Calculated properties

Within DFT-r2SCAN, F at the coincidence heterointerface of Rh(111) on Si-terminated 3C-SiC(111) (area per solute 0.75 nm², supercell with 4:3 surface cells, rotation angle 30°, in-plane strains in SiC of 0.7% and 0.7%) (remark: this method missed its lab check; an idealized interface, with no sites tried inside the SiC; the conductor would break within itself first; includes a transfer of charge that parted faces wouldn't have) is found to have a Δ(2γ_int) per solute atom in the Rice-Wang model, solute on the SiC fracture surface (negative = embrittling) of -4.32 eV and a shift in the work of separation per unit interface area due to segregation, for cleavage leaving the solute on SiC of -0.92 J/m2.
Within r2SCAN+rVV10, a single Cu adatom on one layer of pseudomorphic Ir on Rh(111) (remark: this method missed its lab check on metal adatoms; the program warned about an electronic state; the slab's magnetism may be an artefact; the added element's arrangement is assumed) is found to have a ΔE_ads from the free atom (negative = exothermic) of -3.646 eV.
(ethylcyclopentadienyl)(pyrrolyl)ruthenium adsorbed on native copper oxide modeled as Cu₂O(100) with 5.6 bridging OH nm⁻² (1.43 nm² periodic slab model) was studied in r2SCAN+rVV10, where its dipole moment change per cell upon adsorption (positive end outward = positive) equals 0.53 e Å, its ZPE correction to the adsorption energy equals 0.02 eV and its entropy change on adsorption (harmonic approximation, 250 °C, 1 bar) equals -193 J/(mol K).
Within HSE06+rVV10 on r2SCAN+rVV10 geometries, lone Rh adatom on a suspended 1H-MoS₂ sheet, one layer thick, with a 21.8° tilt boundary of pentagons and heptagons with Mo-Mo bonds (remark: the same calculation in r2SCAN+rVV10 missed its lab check) is found to have a maximum binding energy over all sites, relative to the free atom (positive = bound) of 4.93 eV, a relative energy of the permeation transition state (reference: isolated atom) of -3.67 eV, an energy at the most stable site relative to an adatom on the pristine sheet of -2.29 eV and a transition-state energy for passing through the sheet, relative to an adatom on the pristine sheet of -1.03 eV.
Within r2SCAN-D4//ωB97X-D3(BJ), the reaction GaCl₂(OCH₂CF₃)(g) + e⁻ → GaCl(OCH₂CF₃)⁻(g) + Cl(g) (remark: not checked against measurements) is found to have a thermodynamic threshold energy at 0 K of 1.16 eV.
An ordered monolayer of the carboxylic acid C9H18O2 (R-COOH → RCOO* + ½ H2, R = octyl) on pristine W(110) was studied in optB88-vdW on rev-vdW-DF2 geometries (remark: this kind of calculation missed its lab check; at one density or more, a carboxylate has bent over, and binds through its carbon too), where its optimal packing density among 3.54, 4.04 and 4.72 (lowest energy per molecule) equals 4.72 molecules/nm².
Within r2SCAN+rVV10, charge-compensated Mg-doped tetragonal ZrO₂ (P42/nmc) with Mg on 9.38% of cation sites and vacancies on 4.69% of O sites (no applied stress, one SQS realization with cell contents Zr₂₉Mg₃O₆₁) is found to have a cell volume normalised by the number of cation sites of 33.00 Å3.
the reaction Hf(N(CH3)2)2(NH)* → Hf(HN(CH3)2)(N(CH3)2)N* on Hf/N-terminated HfN(100) was studied in optB88-vdW//rev-vdW-DF2 (remark: the same calculation in rev-vdW-DF2 missed its lab check; the program warned about an electronic state), where its activation barrier relative to the adsorbed reactant equals 1.92 eV.
the gas-phase dissociation RuO2(OH) → RuO(OH) + O was studied in PBE0-D3(BJ)//ωB97X-D3(BJ) (remark: not checked against measurements; a ground state's spin is unsure), where its BDE(0 K) equals 4.67 eV.
Within PBEsol (partly with r2SCAN force constants) + T-matrix and Boltzmann transport, aluminum-site vanadium in α-alumina (R3̄c) (300 K, defect conc. 1E20/cm3, q = -1, 3 unpaired e⁻, relaxation-time approx., excl. free-carrier scattering) (remark: the same calculation in r2SCAN missed its lab check on dopants that give free carriers; the defect's scattering is probably a little low; leaves out scattering by the defect's spin or reorientation) is found to have a phonon frequency at 50% cumulative lattice thermal conductivity of 4.4 THz and a phonon MFP at 50% thermal conductivity accumulation of 51 nm.
Within DFT-HSE06, C on Al's site in MgAl2O4 spinel (Fd-3m) (remark: this method missed its lab check on levels) is found to have a PL band width W(300 K) for hole capture by the 0 state of 1.09 eV.
Within optB88-vdW//rev-vdW-DF2, the reaction 3 Ir(C2H4)2Cp(g) + 5 SiH4(g) → Ir3Si5(s) + 3 CpH(g) + 6 C2H4(g) + 17/2 H2(g) (remark: this method missed its lab check, putting depositions too far uphill) is found to have a ΔE_rxn (electronic) of -5.61 eV, a Gibbs free energy change at 200 °C for gaseous reactants and products each at 1 bar of -11.88 eV, a Gibbs free energy change at 300 °C for gaseous reactants and products each at 1 bar of -13.10 eV and a Gibbs free energy change at 400 °C for gaseous reactants and products each at 1 bar of -14.33 eV.
The Zr_Zn defect in ZnO (zinc oxide) (direction-averaged, q = +2, n_def = 1e20 cm⁻³, carrier-phonon scattering not included) was studied in HSE06 (partly with r2SCAN force constants) + T-matrix and Boltzmann transport (remark: the same calculation in r2SCAN missed its lab check on dopants that give free carriers; the change in the bonds probably reaches beyond the atoms calculated), where its phonon thermal conductivity at 300 K with the defect's mass mismatch but unchanged force constants equals 51.4 W/mK.
zinc-blende CdTe (F-43m) was studied in r2SCAN + 3- and 4-phonon and isotope scattering (remark: not checked against measurements), where its mean inverse phonon lifetime at 0.5 THz and 300 K equals 5.9 ns⁻¹, its mean inverse phonon lifetime at 1 THz and 300 K equals 78 ns⁻¹ and its mean inverse phonon lifetime at 1.5 THz and 300 K equals 140 ns⁻¹.
The etch step *OH + *OH → *O + H2O(g) (H2O forming from OH and a neighbouring OH; once the site has reacted with 2 HCl) on bare NiO(100) (1.38 nm² cell) was studied in ωB97M-V//r2SCAN+rVV10 (remark: not checked against measurements; no Hubbard U), where its energy change on desorption of the gaseous product equals -0.11 eV.
Within PBE0-D3(BJ)//ωB97X-D3(BJ), the gas-phase dissociative ionization e⁻ + Ti(SiMe3)Cl3 → Ti(SiMe3)Cl2⁺ (rearranged) + Cl + 2 e⁻ (remark: not checked against measurements; a ground state's spin is unsure) is found to have a thermodynamic threshold energy at 0 K of 11.11 eV.
Within harmonic transition-state theory on r2SCAN+rVV10//rev-vdW-DF2, the surface step CCH₂CHC* + O* → CCHCHC* + OH* on the (211) face of iridium (remark: the same calculation in rev-vdW-DF2 missed its lab check on barriers) is found to have a log₁₀(k1/s⁻¹), forward step, per site with θ = 1 for each adsorbed reactant, T = 200 °C of 0.8, a log₁₀(k1/s⁻¹), forward step, per site with θ = 1 for each adsorbed reactant, T = 300 °C of 2.9, a log₁₀(k1/s⁻¹), forward step, per site with θ = 1 for each adsorbed reactant, T = 400 °C of 4.4 and a log10 of the reverse rate coefficient in s⁻¹ per surface site at 300 °C, for unit coverages of the reacting species of 2.4.
Within r2SCAN+rVV10, a wurtzite Al₀.₆₇Sc₀.₃₃N(0001) capacitor with short-circuited Al(111) electrodes (8 cation planes thick, ordered alloy with zigzag chains of the rarer cation, fcc Al strained to fit the film, abrupt single-domain model, with 1/3 N added for each outermost cation at its top interface, polarized toward the top interface) (remark: not checked against measurements; an electrode reconstructed) is found to have an electric field in the film perpendicular to the interfaces (positive in the polarisation direction) of 0.0 MV/cm.
An O atom (neighbours Ga at 1.93 Å (which has 4 O), Ga at 1.98 Å (5 O), Zn at 2.06 Å (4 O), In at 2.33 Å (6 O); 2.44 Å from the defect) at an O vacancy (charge 0; the missing O was bonded to 1 In, 1 Ga and 2 Zn; nearest metals Zn at 1.4 Å, Zn at 1.7 Å, In at 2.3 Å, Ga at 2.7 Å and Ga at 3.1 Å) in amorphous phase of InGaZnO₄ (3 K/ps quench) was studied in r2SCAN with half a core hole (remark: such values missed their lab check; a learned potential made the glass; includes a lasting rearrangement of the glass), where its chemical shift of the O K absorption edge onset vs. the same atom with the defect absent equals -0.09 eV and its O K-edge XAS centroid shift vs. the same atom in the defect-free structure equals -0.37 eV.
Within transition-state theory on optB88-vdW//r2SCAN+rVV10, bis(ethylcyclopentadienyl)ruthenium adsorbed on a full inhibitor layer of bis(dimethylamino)dimethylsilane (bound by SiMe2(NMe2)2 → SiC4H12N* + C2H6N*; 1.1 per nm²), less one molecule per cell, on clean (100) surface of TiN (1.78 nm² supercell, gas pressure 10 Pa) (remark: not checked against measurements; with estimated vibrations) is found to have a log10 of the equilibrium fractional coverage of the molecular (non-dissociated) precursor state at 250 °C, ignoring its reactions of -3.5.
H interstitial in amorphous In-Zn-O (In:Zn = 2:1) (168-atom model no. 4) was studied in DFT-HSE06 (remark: a learned potential made the glass; the activation energy is too high, to judge by measurements), where its migration energy for long-range transport measured from the global-minimum site, charge state +1 equals 1.40 eV.
The etch step (*Ge)3GeF + HF(g) + H2O(g) → (*Ge)2GeF2 + *GeH + H2O(g) (HF breaking the Ge-Ge back bond, with H2O as the proton's relay) on Ge(111) with a monolayer of H (one on each outermost Ge atom) (lateral cell size: 1.25 nm²) was studied in transition-state theory on HSE06-D3(BJ)//r2SCAN+rVV10 with a ωB97M-V cluster correction (remark: r2SCAN+rVV10 missed its lab check on barriers), where its decadic logarithm of the barrier-crossing rate constant in s⁻¹ from the adsorbed state at 25 °C equals -30.6, its decadic logarithm of the barrier-crossing rate constant in s⁻¹ from the adsorbed state at 250 °C equals -12.7 and its decadic logarithm of the barrier-crossing rate constant in s⁻¹ from the adsorbed state at 600 °C equals -3.1.
Within ωB97M-V/C-PCM//B3LYP-D4 with no outer waters, C₆H₄N₃⁻ binding to [Co(H₂O)₆]³⁺ in water (giving [Co(C₆H₄N₃)(H₂O)₅]²⁺ + H₂O) (ligand, in any protonation state: benzotriazole) (remark: the same calculation in ωB97M-V/SMD missed its lab check; a ligand is largely a radical, so the oxidation state is only formal) is found to have a log stability constant (log₁₀ K) at 25 °C of 37.2.
Within CCSD(T)//ωB97X-D3(BJ), the gas-phase ion-pair formation e⁻ + nBuSH → CH3CH2CH2CH2S⁺ (rearranged) + H⁻ + e⁻ (parent molecule: 1-butanethiol) (remark: not checked against measurements) is found to have a thermodynamic threshold energy at 0 K of 9.14 eV.